Simulation summary

Cu3Au-type CdPt₃
functional: SevenNet-l3i5 (machine-learned potential)
formation energy per atom: -0.20 eV atom⁻¹

Hg₂MgS₄Zn (Pmm2)
functional: PBEsol
formation energy per atom: -0.63 eV atom⁻¹

Ru₃Ta (Pm3̄m)
functional: PBE
remark: doubtful: it includes the strain energy of another functional's geometry
formation energy per atom: -0.17 eV atom⁻¹

Ga₇P₄Sb₃ (R3)
functional: PBEsol
remark: doubtful: it includes the strain energy of another functional's geometry
formation energy per atom: -0.23 eV atom⁻¹

HgPbTe₂ (R3m), two-dimensional (2D) nanosheet, 1-layer
functional: PBE+D3(BJ)
formation energy per atom: 0.07 eV atom⁻¹

GeSiW (C2/m)
functional: PBE
remark: doubtful: it includes the strain energy of another functional's geometry
formation energy per atom: -0.07 eV atom⁻¹

HfNbO₈VZr (I4̄)
functional: rev-vdW-DF2
remark: doubtful: it includes the strain energy of another functional's geometry
formation energy per atom: -3.11 eV atom⁻¹

GeO₈SiSn₂ (Imm2)
functional: MACE-MPA-0+D3(BJ) (machine-learned potential)
formation energy per atom: -2.08 eV atom⁻¹

BrC₂ILa₂ (Cm), two-dimensional (2D) nanosheet, 1-layer
functional: PBE+D3(BJ)
formation energy per atom: -1.14 eV atom⁻¹

ZrVZn (Imma)
functional: LDA
remark: doubtful: it includes the strain energy of another functional's geometry
formation energy per atom: -0.09 eV atom⁻¹

GeSc₂Te₄ (I4̄m2)
functional: PBE
remark: doubtful: it includes the strain energy of another functional's geometry
formation energy per atom: -0.79 eV atom⁻¹

As₃Ga₂In₂Sb (Pmm2)
functional: LDA
formation energy per atom: -0.19 eV atom⁻¹